First-principles data

Task: estimate the HSE06 result for NaUIBr4 (C2/m).
Answer: calculated lowest direct bandgap 2.91 eV

Q: What does HSE06 give for PdS<sub>6</sub>I<sub>2</sub> (P-1)?
A: The calculated lowest direct bandgap is 1.78 eV, the calculated electronic band gap E<sub>g</sub> with SOC included is 1.50 eV and the calculated minimum direct band gap with spin-orbit coupling is 1.73 eV.

Q: What does HSE06 give for K<sub>2</sub>CdPH (P2<sub>1</sub>/m)?
A: The calculated lowest direct bandgap is 2.10 eV and the calculated electronic band gap E<sub>g</sub> with SOC included is 2.06 eV.

Q: What does r2SCAN+U give for V(SeO<sub>3</sub>)<sub>2</sub> (P2<sub>1</sub>/c)?
A: The calculated lowest direct bandgap is 0.94 eV.

Task: estimate the HSE06 result for Sr2ZnIrO6 (I4/m).
Answer: calculated lowest direct bandgap 2.03 eV

Task: estimate the GW (G₀W₀@r2SCAN) result for beta-NbO(PO<sub>4</sub>) (Pnma).
Answer: calculated lowest direct bandgap 4.33 eV, QP renormalization factor Z<sub>VBM</sub> 0.74, renormalisation factor Z at the conduction-band minimum 0.78, calculated electronic band gap E<sub>g</sub> with SOC included 4.29 eV and calculated minimum direct band gap with spin-orbit coupling 4.32 eV

Q: What does HSE06 give for Na<sub>2</sub>USiO<sub>6</sub> (I4<sub>1</sub>/acd)?
A: The calculated lowest direct bandgap is 4.06 eV, the calculated electronic band gap E<sub>g</sub> with SOC included is 3.81 eV and the calculated minimum direct band gap with spin-orbit coupling is 3.81 eV.

Q: What does HSE06 give for La<sub>3</sub>PO<sub>3</sub> (C2/m)?
A: The calculated lowest direct bandgap is 1.97 eV and the calculated electronic band gap E<sub>g</sub> with SOC included is 1.88 eV.

Q: What does HSE06 give for Pr3UO6Cl3 (P63/m) (remark: 4f levels left out)?
A: The calculated lowest direct bandgap is 3.02 eV, the calculated electronic band gap E<sub>g</sub> with SOC included is 2.75 eV and the calculated minimum direct band gap with spin-orbit coupling is 2.75 eV.

Q: What does HSE06 give for NaScW2O8 (P2/c)?
A: The calculated lowest direct bandgap is 4.83 eV, the calculated electronic band gap E<sub>g</sub> with SOC included is 4.76 eV and the calculated minimum direct band gap with spin-orbit coupling is 4.81 eV.

Q: What does HSE06 give for NaReF8 (P4/nmm)?
A: The calculated lowest direct bandgap is 3.60 eV, the calculated electronic band gap E<sub>g</sub> with SOC included is 3.55 eV and the calculated minimum direct band gap with spin-orbit coupling is 3.59 eV.

Q: What does HSE06 give for Na<sub>2</sub>Mg<sub>3</sub>(SO<sub>4</sub>)<sub>3</sub>(OH)<sub>2</sub>·4H<sub>2</sub>O (Cmc2<sub>1</sub>)?
A: The calculated lowest direct bandgap is 7.01 eV and the calculated electronic band gap E<sub>g</sub> with SOC included is 6.97 eV.

Q: What does HSE06 give for RaFe2F7 (P-1)?
A: The calculated lowest direct bandgap is 3.33 eV and the calculated electronic band gap E<sub>g</sub> with SOC included is 1.16 eV.

Task: estimate the HSE06 result for BaCo4InO7 (P1).
Answer: calculated lowest direct bandgap 1.89 eV

Task: estimate the HSE06 result for LaI<sub>2</sub>Br (Cmcm).
Answer: calculated lowest direct bandgap 3.35 eV, calculated electronic band gap E<sub>g</sub> with SOC included 2.96 eV and calculated minimum direct band gap with spin-orbit coupling 3.17 eV

Task: estimate the HSE06 result for Li<sub>3</sub>At<sub>2</sub>Cl (Imm2).
Answer: calculated lowest direct bandgap 4.09 eV, calculated electronic band gap E<sub>g</sub> with SOC included 3.33 eV and calculated minimum direct band gap with spin-orbit coupling 3.33 eV

Task: estimate the HSE06 result for C<sub>16</sub>H<sub>16</sub>CdN<sub>6</sub>O<sub>8</sub> (P-1).
Answer: calculated lowest direct bandgap 4.31 eV and calculated electronic band gap E<sub>g</sub> with SOC included 4.29 eV

Task: estimate the HSE06 result for CsNH<sub>2</sub>SO<sub>3</sub> (P2<sub>1</sub>/c).
Answer: calculated lowest direct bandgap 7.05 eV and calculated electronic band gap E<sub>g</sub> with SOC included 7.03 eV

Q: What does HSE06 give for Li5AtCl4 (P3m1)?
A: The calculated lowest direct bandgap is 3.21 eV, the calculated electronic band gap E<sub>g</sub> with SOC included is 2.20 eV and the calculated minimum direct band gap with spin-orbit coupling is 2.20 eV.

Q: What does r2SCAN+U+rVV10 give for Co<sub>2</sub>NpCl<sub>8</sub> (C2/c)?
A: The calculated lowest direct bandgap is 1.36 eV.

Q: What does HSE06 give for SrAg<sub>2</sub>GeSe<sub>2</sub>S<sub>2</sub> (C2)?
A: The calculated lowest direct bandgap is 1.28 eV and the calculated electronic band gap E<sub>g</sub> with SOC included is 1.11 eV.

Q: What does HSE06 give for KGaPu<sub>2</sub>Cl<sub>8</sub> (P2/m)?
A: The calculated lowest direct bandgap is 2.88 eV.

Task: estimate the r2SCAN result for beta-UO2(SO4) (P21/c).
Answer: calculated lowest direct bandgap 2.42 eV and calculated electronic band gap E<sub>g</sub> with SOC included 2.04 eV

Task: estimate the HSE06 result for BiI3-type AmI<sub>3</sub>.
Answer: calculated lowest direct bandgap 1.11 eV